Formula  Case  Theory  Remark  Result
acetylacetone (enol) adsorbed on diamond(100)-(2×1), with one H on each dimer atom  non-dissociative adsorption, θ = 0.99 nm⁻²  rev-vdW-DF2//r2SCAN+rVV10  not checked against measurements  energy of adsorption, negative when adsorption is favorable -0.43 eV
ZrBr4 adsorbed on Si-terminated ZrSi2(021) (axes c < a < b)  -  optB88-vdW//rev-vdW-DF2  the same calculation in rev-vdW-DF2 missed its lab check  E_ad (negative = bound) -1.71 eV; ΔE_f (vs. Zr(s), HBr(g), H2(g)) -7.54 eV